First-principles data

[r2SCAN] Ag2BaZn3 [P6/mmm]: wavelength (dip in reflectance) = 580 nm, reflectance (dip in reflectance) = 70 %
[r2SCAN+rVV10] AgInGeSe4 [I-4]: hole mass (in the ab plane) = 1.1 m_e, hole mass (along c) = 1.1 m_e